Simulation summary

With GGA-PBEsol, we obtain for TaNi3 in No. 194 a density of states within about 0.4 eV of the Fermi level of 0.520 states/eV per atom. Calculations on LaPtSi2 in C2/c with r2SCAN meta-GGA yield a density of states within about 0.4 eV of the Fermi level of 0.344 states/eV per atom. With rev-vdW-DF2, we obtain for Ti3IrO in Cmcm a density of states within about 0.4 eV of the Fermi level of 0.684 states/eV per atom. Calculations on Y3RhAgPdGa3 in No. 174 with HSE06 hybrid DFT yield a density of states within about 0.4 eV of the Fermi level of 0.575 states/eV per atom and a highest zone-centre vibration of the computed cell of 185.6 cm⁻¹. Calculations on Sc6Ge2PTe3 in No. 12 with r²SCAN+D3(BJ)-ATM+SOC yield a density of states within about 0.4 eV of the Fermi level of 0.267 states/eV per atom. With PBEsol+SOC, we obtain for BaYb2NiO5 in No. 71 (remark: doubtful: the run may have ended in a false, metastable or unconverged electronic or spin state; 4f moments left out) a density of states within about 0.4 eV of the Fermi level of 0.256 states/eV per atom, a largest spin moment on one atom of 0.974 μB and a largest orbital moment on one atom, in size of 0.076 μB. Calculations on a Bi_Sb center (site 2 of 2) in AuSb4Te7 in No. 164 (1 of 12 replaced) with r²SCAN+D3(BJ) yield a density of states within about 0.4 eV of the Fermi level of 0.303 states/eV per atom. With HSE06 hybrid DFT, we obtain for TiHf5NbC7 in No. 8 a density of states within about 0.4 eV of the Fermi level of 0.150 states/eV per atom. Calculations on Au substituting for Pd (13-fold site) in Pd8SnAs2 in P-1 (1 in 24) with GGA-PBEsol yield a density of states within about 0.4 eV of the Fermi level of 0.380 states/eV per atom. Calculations on AuCu3-type YPd3 with DFT-LDA yield a density of states within about 0.4 eV of the Fermi level of 0.616 states/eV per atom. Calculations on Fe15Si in Pm-3m with r2SCAN meta-GGA yield a density of states within about 0.4 eV of the Fermi level of 0.602 states/eV per atom, a spin polarisation near the Fermi level of -44.54 % and a largest spin moment on one atom of 2.817 μB. With GGA-PBEsol, we obtain for a nanosheet of Co2AsTe2 a density of states within about 0.4 eV of the Fermi level of 0.575 states/eV per atom. Calculations on a Mn_Ni center in Rh3NiZn4 in No. 123 (1 of 4 replaced) with r²SCAN+rVV10 yield a density of states within about 0.4 eV of the Fermi level of 0.511 states/eV per atom, a spin polarisation near the Fermi level of -6.86 %, a net spin moment of the cell of 4.358 μB and a largest spin moment on one atom of 3.959 μB. Calculations on a Ge_i^{0} center in V10Ge7 in No. 162 (simulation box of 34 atoms) with vdW-DF-cx yield a density of states within about 0.4 eV of the Fermi level of 0.850 states/eV per atom. With GGA-PBEsol, we obtain for a S_Te center (next to 1 Ag and 3 Ga) in AgGaTe2 in No. 160 (1 of 14 replaced) a density of states within about 0.4 eV of the Fermi level of 0.293 states/eV per atom. Calculations on a V_Se^{0} center (site 1 of 4) in Hf3TaS4Se4 in No. 8 (simulation box of 24 atoms) with rVV10 yield a density of states within about 0.4 eV of the Fermi level of 0.399 states/eV per atom. With HSE12s, we obtain for Ta substituting for Nb in NbMo2CrN4 in P3m1 (1 in 4) (remark: doubtful: the cells may differ in a second way, such as a distortion that only some of them made, so their differences needn't come from the stated change) a density of states within about 0.4 eV of the Fermi level of 0.341 states/eV per atom. With HSE06 hybrid DFT, we obtain for an As_Ge center (site 7 of 9) in Sn5Ge9 in No. 44 (1 of 18 replaced) a density of states within about 0.4 eV of the Fermi level of 0.147 states/eV per atom. Calculations on a Hg_Ga center in Ti6Ga2N in No. 123 (1 of 8 replaced) with DFT-LDA yield a density of states within about 0.4 eV of the Fermi level of 1.056 states/eV per atom. With DFT-LDA, we obtain for In3BiTe4 in Pmmn a density of states within about 0.4 eV of the Fermi level of 0.471 states/eV per atom. With HSE12s, we obtain for a v_P^{0} center in V5B2P in No. 140 (simulation box of 32 atoms) a density of states within about 0.4 eV of the Fermi level of 0.336 states/eV per atom. With HSE06 hybrid DFT, we obtain for a Ni_Rh^{0} center in TiRh2Ni in No. 123 (simulation box of 32 atoms) a density of states within about 0.4 eV of the Fermi level of 0.599 states/eV per atom. Calculations on SrAu4As2 in No. 136 with HSE06 hybrid DFT yield a density of states within about 0.4 eV of the Fermi level of 0.192 states/eV per atom. With r2SCAN meta-GGA, we obtain for Sr2IrPtSn4 in No. 38 a density of states within about 0.4 eV of the Fermi level of 0.374 states/eV per atom, a shear modulus (Hill average) of 30.68 GPa, a Young's modulus (Hill average) of 79.37 GPa, a Poisson's ratio (Hill average) of 0.294, a longitudinal speed of sound in a polycrystal of 3.478 km/s and a transverse speed of sound in a polycrystal of 1.879 km/s. Calculations on delafossite PdCoO2 in No. 166 with PBEsol+SOC yield a density of states within about 0.4 eV of the Fermi level of 0.360 states/eV per atom. Calculations on an O_N center (site 2 of 2) in Ta2CN in No. 187 (25% O substitution) with vdW-DF3-opt2 yield a density of states within about 0.4 eV of the Fermi level of 0.398 states/eV per atom. Calculations on an Y_i^{0} center in YAl6 in No. 125 (simulation box of 28 atoms) with GGA-PBEsol yield a density of states within about 0.4 eV of the Fermi level of 0.394 states/eV per atom. Calculations on PdAu2In in No. 119 with HSE06 hybrid DFT yield a density of states within about 0.4 eV of the Fermi level of 0.277 states/eV per atom. Calculations on Ta3C2 in R-3m with r²SCAN-L yield a density of states within about 0.4 eV of the Fermi level of 0.332 states/eV per atom. With r²SCAN-L, we obtain for a neutral Zr-on-Hf antisite in HfZrTi2Si8 in Pmm2 (48-atom cell) a density of states within about 0.4 eV of the Fermi level of 0.279 states/eV per atom. Calculations on a neutral W-on-Ru antisite (site 2 of 2) in VWRu6 in P-6m2 (24-atom cell) with HSEsol yield a density of states within about 0.4 eV of the Fermi level of 0.757 states/eV per atom. Calculations on Sr3ZnN in No. 166 with HSE06 hybrid DFT yield a density of states within about 0.4 eV of the Fermi level of 0.571 states/eV per atom.